- Bi₂In₃SbTe₉ in Cm, monoclinic, atomically thin sheet, 2-layer-thick film: LDA (remark: doubtful) electron affinity 5.19 eV
- CsClF₂ in C2/m, monoclinic, (100) surface, thickness t = 12.5 Å: PBEsol electron affinity 3.19 eV
- LaCuS2 in P3m1, (11-20) surface, 8.1 Å film: LDA electron affinity 2.66 eV
- GaTaO₄ in Pbcn, orthorhombic, (010) surface, thickness t = 11.6 Å: r2SCAN electron affinity 3.62 eV
- Hf₃Se₄Te₂ in C2/m, monoclinic, atomically thin sheet, 1 monolayer: rVV10 electron affinity 4.94 eV
- MgPbSnSe₃ in P3m1, trigonal, (112̄0) surface, thickness t = 4.1 Å: r2SCAN electron affinity 3.00 eV
- Hf₂SnS₆ in P3̄1m, trigonal, atomically thin sheet, 1 monolayer: r²SCAN+D3(BJ) electron affinity 5.76 eV
- γ-CuI, (110) surface, thickness t = 8.4 Å: HSE06 electron affinity 2.56 eV; vs measured: CuI (F-43m): electron affinity = 3 eV
- In₂Ga₃AsSb₄ in Imm2, orthorhombic, (010) surface, thickness t = 4.4 Å: HSE06 electron affinity 3.95 eV
- HfPt2O6 in P-31m, (10-11) surface, 12.5 Å film: PBEsol electron affinity 5.81 eV
- CdCl₂ in R3̄m, rhombohedral, atomically thin sheet, 5-layer-thick film: r²SCAN+D3(BJ) electron affinity 4.05 eV
- CaYAgS₃ in P2₁/m, monoclinic, (100) surface, thickness t = 14.6 Å: HISS electron affinity 4.17 eV
- RhAl₃S₆ in R3̄, rhombohedral, (112̄0) surface, thickness t = 12.0 Å: PBEsol electron affinity 5.63 eV
- Sr₂CuCrO₃S in P4/nmm, tetragonal, (100) surface, thickness t = 7.7 Å: r²SCAN+rVV10 electron affinity 2.14 eV
- ordered Cd₀.₅Zn₀.₅S in I4̄2d, tetragonal, (110) surface, thickness t = 7.9 Å: r2SCAN electron affinity 3.84 eV
- MgGeN₂ in I4̄2d, tetragonal, (110) surface, thickness t = 8.3 Å: r2SCAN electron affinity 3.31 eV